Calculated properties

We ran rev-vdW-DF2 on the band of the bend of OH bonded to Si (the higher in wavenumber of 2 such; one mode per cell) at the reacting site before the step O-H* + SiMe3Cl → O-SiMe3* + HCl on amorphous SiO2 with 4.1 OH per nm² (1.5 nm² cell) (remark: such values missed their lab check in r2SCAN+rVV10; one small patch, and a learned potential made the glass) and found that its harmonic frequency is 1077 cm^-1. We ran r2SCAN on interstitial O atom in the vicinity of the a-ZrO2/a-Al2O3 interface (1.5 Å into the amorphous Al2O3 from interface 1, bonded to 1 Al + 3 Zr at charge +2, bonded to 3 Al + 1 Zr at charge -2, Fermi level at the VBM of amorphous ZrO2, against O2 molecules) (remark: one site in one model; not converged with the cell's size; not checked against measurements) and found that its formation energy of the defect with charge q = -1 is 1.76 eV. When a random atom in amorphous indium gallium zinc oxide with an atomic ratio of In:Ga:Zn = 2:3:1 (free of defects) is calculated with LAK ΔSCF on r2SCAN geometries (remark: not checked against measurements; a learned potential made the glass), the In 3d core-level shift (CLS) averaged over 16 sites and referenced to the mean In binding energy in the defect-free film is -0.09 eV, the In 3d core-level binding energy shift relative to the In average in the defect-free film (minimum over 16 sites) is -0.65 eV, the In 3d core-level shift (CLS) from the mean In 3d BE of the defect-free film, maximum across 16 sites is 0.32 eV, the 1-standard-deviation spread of the In 3d XPS chemical shift over 16 sites is 0.26 eV, the ΔEB(In 3d) relative to the In average in the defect-free film (mean of the 4 sites coordinated to 5 O) is -0.17 eV and the ΔEB(In 3d) relative to the In average in the defect-free film (mean of the 12 sites coordinated to 6 O) is -0.07 eV. We ran HSE06 on r2SCAN geometries on an O atom (bonded to 2 Ga and 1 Zn; 3.64 Å from the defect) at an O vacancy (charge 0; the missing O was bonded to 2 Ga and 1 Zn; nearest metals Ga at 1.5 Å, Ga at 1.6 Å, Zn at 2.3 Å, Zn at 3.3 Å and Ga at 3.6 Å) in amorphous oxide of Ga and Zn in the atomic ratio 1:1 (remark: such values missed their lab check; a learned potential made the glass) and found that its C_Q (e²qQ/h) of ¹⁷O is -5.03 MHz. We ran HISS on Mg_Si-Si_N in beta-silicon nitride (N site type: 3 × Si at mean 1.74 Å, spin polarization 0 μB at q = -1 and 1 μB at q = -2, metastable minimum used for q = -1) (remark: such values missed their lab check) and found that its Franck–Condon shift dFC in charge state -1, from the geometry of charge state -2 is 1.14 eV, its HR factor, q = -1, starting at the q = -2 geometry is 27, its energy of the effective phonon mode at charge -1, 1D configuration coordinate for the -1/-2 transition is 36 meV, its Franck–Condon shift dFC in charge state -2, from the geometry of charge state -1 is 1.70 eV, its HR factor, q = -2, starting at the q = -1 geometry is 45 and its energy of the effective phonon mode at charge -2, 1D configuration coordinate for the -1/-2 transition is 34 meV. We ran r2SCAN+rVV10 on the removal of one surface atom as GeH2(g) on 9.8 H atoms nm⁻² on initially bare Si0.5Ge0.5(100) with p(2×2) buckled dimers (1.23 nm² surface cell) (remark: not checked against measurements; a rebuilt layer, which a real surface needn't reach; an upper bound; one random arrangement of the alloy) and found that its ΔE_removal at the most favorable site found, with any ligands drawn from the surface is 3.98 eV. We ran B3LYP-D4/C-PCM on the transition state in the aqueous oxidation of the Ge-H bond of Ge(GeH3)2(OH)-H (a cluster model of germanium) by HO2⁻ (3 further explicit waters, etchant at 1 mol/L, one-step oxidation; at this point: Ge-O forms, H-O forms, Ge-H breaks, O-O breaks and H transfer) and found that its length of the Ge–H bond to the leaving group is 1.639 Å, its imag. freq. (abs. value) is 805 cm^-1, its d(Ge–O) of the forming bond is 2.052 Å and its angle between the forming bond and the leaving-group bond is 50 degrees. When an O atom (bonded to 1 In and 3 Zn at 1.87 to 2.27 Å) in amorphous indium gallium zinc oxide with an atomic ratio of In:Ga:Zn = 5:1:6 (defect-free, melt-quenched sample 5) is calculated with r2SCAN with semicore states (remark: such values missed their lab check; a learned potential made the glass), the C_Q (e²qQ/h) of ¹⁷O is 2.53 MHz.